Computed values

We ran r2SCAN+rVV10 on Mg/Cu(110) (single adatom) (remark: this method missed its lab check on barriers) and found that its hopping barrier along the easiest diffusion direction is 0.126 eV and its surface migration energy by the hopping mechanism, second easiest direction is 0.863 eV.
We ran PBEsol on an isolated Ag adatom on strained Ir(111) (in-plane ε_xx = ε_yy = −3%) (remark: not checked against measurements) and found that its hopping barrier along the easiest diffusion direction is 0.100 eV.
We ran r2SCAN+rVV10 on P/W(110) (single adatom) (remark: this method missed its lab check on barriers) and found that its hopping barrier along the easiest diffusion direction is 0.924 eV.
We ran PBEsol on a single Pb adatom on Al(100) (remark: the same calculation in r2SCAN+rVV10 missed its lab check on barriers) and found that its hopping barrier along the easiest diffusion direction is 0.507 eV.
We ran rev-vdW-DF2 on a single Ta atom adsorbed on monolayer WSe2 (remark: the same calculation in r2SCAN+rVV10 missed its lab check on barriers; a closer site of lower spin may have been missed; the adatom is metastable, as it's lower once it enters or rearranges the surface; it may sink or react before it hops) and found that its hopping barrier along the easiest diffusion direction is 0.657 eV.